Computed values

Task: estimate the r2SCAN result for trigonal InGa3Al2N6 in P31m, No. 157.
Answer: formation energy -0.88 eV atom⁻¹

Task: estimate the PBEsol result for rhombohedral Lu4SnGe3O14 in R-3m, No. 166.
Answer: formation energy -2.70 eV atom⁻¹

Task: estimate the LDA result for a sheet of W5S7Se3 in Cm (1 layer) (remark: doubtful: it includes the strain energy of another functional's geometry).
Answer: formation energy -0.86 eV atom⁻¹

Task: estimate the r2SCAN result for monoclinic Zn2C2P3N in Cc, No. 9.
Answer: formation energy 0.28 eV atom⁻¹

Task: estimate the r2SCAN result for Sn4S3Se3Te2 in Pm (remark: doubtful: it includes the strain energy of another functional's geometry).
Answer: formation energy -0.33 eV atom⁻¹

Task: estimate the PBEsol result for orthorhombic SrPdIn2Ga2 in Cmc21, No. 36.
Answer: formation energy -0.47 eV atom⁻¹

Q: What does vdW-DF-cx give for tetragonal Cu2BiO4 in I41/a, No. 88 (remark: doubtful: it includes the strain energy of another functional's geometry)?
A: The formation energy is -0.94 eV atom⁻¹.

Task: estimate the LDA result for tetragonal NiPdAuZn3 in I4/mmm, No. 139 (remark: doubtful: it includes the strain energy of another functional's geometry).
Answer: formation energy -0.34 eV atom⁻¹